Computed values

LiNaRaSe4Sn (space group I-4, no. 82), -1.6% biaxial strain in the (001) plane
functional: GGA-PBEsol
atomic volume: 28.0 Å³/atom